Computed values

We ran DFT (r2SCAN) on HfMo in Imma, #74 and found that its ρ × λ (worst axis) is 14.9 ×10⁻¹⁶ Ω m².
We ran r2SCAN+U on O9S3V in Cc, #9 and found that its elastic tensor component C11 is 58.0 GPa, its elastic tensor component C12 is 39.8 GPa, its elastic tensor component C13 is 21.1 GPa, its elastic tensor component C22 is 72.4 GPa, its elastic tensor component C23 is 40.5 GPa and its elastic tensor component C33 is 31.9 GPa.
We ran DFT (r2SCAN) on Ir2PdTi in P4/mmm, #123 and found that its shear modulus is 160 GPa, its modulus of elasticity is 403 GPa, its Poisson's ratio ν is 0.26, its crystal density is 15.6 g/cc, its modulus of hydrostatic compression is 279 GPa and its universal anisotropic index is 0.42.
We ran DFT (r2SCAN) on Co2Ga2La7 in Cmmm, #65 and found that its ρ × λ (worst axis) is 28.2 ×10⁻¹⁶ Ω m².
We ran hybrid DFT (HSE06) on InRhTiV in F-43m, #216 and found that its calculated energy gap is 0.64 eV.
When BrKO2S in Pmmn, #59 is calculated with r2SCAN+rVV10 shifted to the HSE06 gap, the n(0) is 2.00, the electronic contribution to the dielectric constant is 3.98, the refractive index at a wavelength of 589 nm is 2.31, the long-wavelength birefringence is 0.726, the Δn(589 nm) is 1.352 and the lowest photon energy with direct absorption coefficient α_dir ≥ 1 μm⁻¹ is 2.70 eV.
When Cl9Cs3MgMn2 in R3m, #160 is calculated with r2SCAN+U+rVV10, the spacing between the uppermost valence band and the next one of like spin is 0.01 eV.
We ran DFT (r2SCAN) on CuIn2Pd4Y in R-3m, #166 and found that its ε1 at 633 nm is -6.7 and its ε2 at 633 nm is 12.
When BaIn2Rh3 in P6/mmm, #191 is calculated with DFT (r2SCAN), the ε1 at 633 nm is -3.6 and the ε2 at 633 nm is 13.
When Na2CuBr4 in C2/m is calculated with r2SCAN+rVV10, the spacing between the uppermost valence band and the next one of like spin is 0.15 eV.
When NaFeCl14 in P1 is calculated with r2SCAN+rVV10, the shortest Cl–Cl bond length is 2.01 angstrom, the distance between the nearest iron and chlorine atoms is 2.14 angstrom and the distance between the nearest sodium and chlorine atoms is 2.75 angstrom.
We ran DFT (r2SCAN) on Sr2AgAu3Zn4 in P-4m2 and found that its 4d-projected electron count per Ag site in the occupied bands is 9.9, its centroid of the occupied Ag 4d PDOS (EF = 0) is -5.16 eV, its 5d-projected electron count per Au site in the occupied bands is 9.8, its centroid of the occupied Au 5d PDOS (EF = 0) is -4.86 eV, its 3d-projected electron count per Zn site in the occupied bands is 10 and its centroid of the occupied Zn 3d PDOS (EF = 0) is -7.54 eV.
When Bi2Ni4Sb2Ti3 in I-42m, #121 is calculated with DFT (r2SCAN), the electron mass m* in the basal (ab) plane is 1.9 m₀ and the c-axis electron effective mass is 0.69 m₀.
We ran DFT (r2SCAN) on Cu2La2Ni in C2/m, #12 and found that its average atomic basin volume of lanthanum from Bader analysis is 24.1 Å³, its average atomic basin volume of nickel from Bader analysis is 19.0 Å³ and its average atomic basin volume of copper from Bader analysis is 21.1 Å³.
We ran DFT (r2SCAN) on L10 CoPt and found that its shear modulus is 98.2 GPa, its modulus of elasticity is 258 GPa, its Poisson's ratio ν is 0.31, its crystal density is 15.8 g/cc, its modulus of hydrostatic compression is 229 GPa and its universal anisotropic index is 1.6. Experiment gives CoPt (phase not stated) a Young's modulus of 196.13 GPa (tempered after quenching, partly ordered). Experiment gives CoPt (phase not stated) a density of 15.7 g/cm³ (X-ray density).
When Co3O14P4 in P-1, #2 is calculated with r2SCAN+U, the density-of-states mass of conduction electrons is 18 m₀, the 300 K effective density of conduction-band states NC is 1.8e+21 cm^-3, the energy difference from the first conduction band to the next with the same spin is 0.07 eV, the hole DOS effective mass is 22 m₀, the effective DOS Nv (T = 300 K) is 2.5e+21 cm^-3 and the spacing between the uppermost valence band and the next one of like spin is 0.26 eV.